## activated complex in the gas-phase abstraction reaction of Si(CH3)4 with atomic oxygen that yields Si(CH2)(CH3)3 and OH, triplet path
ωB97X-D3(BJ) results
breaking C–H bond length: 1.29 Å
bond order (Mayer) of the C–H bond undergoing cleavage: 0.56
forming O–H bond length: 1.24 Å
Mayer's bond order for the nascent oxygen-hydrogen bond: 0.48

## reactant complex of the gas-phase abstraction Rh(Me-amd)(CO)2 + O → Rh(CH3NC(CH3)NCH2)(CO)2 + OH, triplet; Me-amd: N,N'-dimethylacetamidinate
ωB97X-D3(BJ) results
carbon–hydrogen distance for the bond that the reaction cleaves: 1.10 Å
bond order (Mayer) of the C–H bond broken on going from reactants to products: 0.95
O–H distance (bond formed in the reaction): 3.00 Å
MBO(O–H) for the bond formed during the reaction: 0.00

## gas-phase abstraction Rh(EtCp)(chd) + CH3 → Rh(cyclo[CH2CHCHCHCHCH])(EtCp) + CH4, chd: 1,3-cyclohexadiene
ωB97X-D3(BJ) results
d(C-H) for the reacting bond of reactant 1: 1.11 Å
Mayer's bond order for the reacting carbon-hydrogen bond in the first-listed reactant: 0.94
Hirshfeld atomic charge on rhodium in reactant 1: 0.33 e
Hirshfeld charge of the reaction-site C atom in the first reactant: -0.08 e

## gas-phase abstraction from Sn(CH3)4 by NH2 to form Sn(CH2)(CH3)3 and NH3
ωB97X-D3(BJ) results
d(C-H) for the reacting bond of reactant 1: 1.10 Å
Mayer's bond order for the reacting carbon-hydrogen bond in the first-listed reactant: 0.95
Hirshfeld atomic charge on tin in reactant 1: 0.52 e
Hirshfeld charge of the reaction-site C atom in the first reactant: -0.26 e

## reactant complex of the gas-phase abstraction Rh(MeCp)(chd) + F → Rh(cyclo[C(CH2)CHCHCHCH])(chd) + HF, doublet; chd: 1,3-cyclohexadiene
ωB97X-D3(BJ) results
carbon–hydrogen distance for the bond that the reaction cleaves: 1.10 Å
bond order (Mayer) of the C–H bond broken on going from reactants to products: 0.95
F–H distance (bond formed in the reaction): 2.56 Å
MBO(F–H) for the bond formed during the reaction: 0.00

## gas-phase abstraction W((CH3)3CN)2(N(CH3)2)2 + CH3 → W((CH3)3CN)2(CH3NCH2)(N(CH3)2) + CH4
ωB97X-D3(BJ) results
d(C-H) for the reacting bond of reactant 1: 1.10 Å
Mayer's bond order for the reacting carbon-hydrogen bond in the first-listed reactant: 0.95
Hirshfeld atomic charge on tungsten in reactant 1: 0.65 e
Hirshfeld charge of the reaction-site C atom in the first reactant: -0.07 e

## transition state of the gas-phase abstraction Ir(Me-amd)(CO)2 + O → Ir(CH3NC(CH3)NCH2)(CO)2 + OH, triplet path; Me-amd: N,N'-dimethylacetamidinate
ωB97X-D3(BJ) results
breaking C–H bond length: 1.30 Å
bond order (Mayer) of the C–H bond undergoing cleavage: 0.59
forming O–H bond length: 1.26 Å
Mayer's bond order for the nascent oxygen-hydrogen bond: 0.42

## gas-phase abstraction Co(Me-amd)2 + OH → Co(CH3NC(CH2)NCH3)(Me-amd) + H2O, Me-amd: N,N'-dimethylacetamidinate
ωB97X-D3(BJ) results
d(C-H) for the reacting bond of reactant 1: 1.10 Å
Mayer's bond order for the reacting carbon-hydrogen bond in the first-listed reactant: 0.94
Hirshfeld atomic charge on cobalt in reactant 1: 0.37 e
Hirshfeld charge of the reaction-site C atom in the first reactant: -0.11 e